Computed values

| Crystal | Space group | Case | Method | Remark | Surface energy [J/m²] |
|---|---|---|---|---|---|
| tetragonal Be3SiB2 | I-42d | (111) facet | DFT (r2SCAN) | may be polar | 1.76 |
| Sr2Mn2OSe2F2 | I4/mmm | (102) surface | DFT (r2SCAN) | - | 0.72 |
| Cr2GaN | P63/mmc | (10-11) surface | DFT (r2SCAN) | - | 1.55 |
| cubic Hg2SiOF6 | Fd-3m | (100) facet | DFT (r2SCAN) | - | 0.53 |
| cubic Sc6Ni8Rh8Si7 | Fm-3m | (110) facet, spin polarization neglected | DFT (r2SCAN) | - | 1.98 |
| trigonal ordered Be3As0.5P1.5 | P-3m1 | (0001) facet | DFT (r2SCAN) | may be polar | 0.44 |
| HgSnGeAs2 | Imma | (103) surface | r2SCAN+rVV10 | - | 0.45 |
| rhombohedral In2Sb2S | R-3m | (01-12) facet | r2SCAN+rVV10 | perhaps lowered by a distortion | 0.25 |